Computed values

Sc3GeTe2 (No. 15), nickel atom occupying a germanium lattice site, 1 in 6; DFT-PBEsol (remark: doubtful); ΔE_sub 2.0 eV
Cd2Hg3Se3Te2 (No. 8), bromine atom occupying a selenium lattice site (site 3 of 3), 1 in 9; DFT-HSE06 (remark: doubtful); ΔE_sub -0.1 eV
SrAg2SiTe4 (No. 23), indium atom occupying a silicon lattice site, 1 in 4; vdW-DF3-opt2 (remark: doubtful: it includes the strain energy of another functional's geometry); ΔE_sub -0.5 eV
La5AgSn2 (No. 139), lithium atom occupying a silver lattice site, 1 in 4; DFT-HSE06; ΔE_sub -0.1 eV
A15 niobium-tin, beryllium atom occupying a tin lattice site, 1 in 8; DFT-PBEsol; ΔE_sub 1.6 eV
ZrCo2Al (No. 225), germanium atom occupying an aluminum lattice site, 1 in 8; DFT-PBEsol; ΔE_sub 0.2 eV
MgLa2YO (No. 123), sulfur atom occupying an oxygen lattice site, 1 in 6; SevenNet-l3i5 (machine-learned potential); ΔE_sub 2.4 eV
perovskite yttrium scandate, lanthanum atom occupying an yttrium lattice site, 1 in 8; SG4; ΔE_sub 0.3 eV
zinc sulfide (No. 156), silicon atom occupying a sulfur lattice site (site 6 of 8), 1 in 24; SOGGA (remark: doubtful: it includes the strain energy of another functional's geometry); ΔE_sub 4.5 eV
defect chalcopyrite zinc gallium selenide (No. 82), indium atom occupying a zinc lattice site, 1 in 5; PET-MAD-S 1.6 (machine-learned potential); ΔE_sub 0.5 eV
AgHg2GaTe4 (No. 121), thallium atom occupying a mercury lattice site, 1 in 8; BEEF-vdW (remark: doubtful: it includes the strain energy of another functional's geometry); ΔE_sub 0.1 eV
CuGa2AsSe2 (No. 119), germanium atom occupying an arsenic lattice site, 1 in 9; PET-OMAD-S (machine-learned potential); ΔE_sub 0.7 eV